Simulation summary

## anatase TiO2 (I41/amd), Cr on Ti's site, charge +1, spin 1/2, about Cs symmetry, nucleus: Cr with 6 O at 1.63 to 2.07 Å, part of the defect and with the most spin
HSE06 hybrid DFT results
remark: transition-metal guests' couplings missed their lab check; the orbital term is left out, and may be large
isotropic component of the chromium-53 hyperfine tensor: 30.8 MHz
axial part (A∥ − A_iso)/2 of the ⁵³Cr hyperfine tensor: 27.3 MHz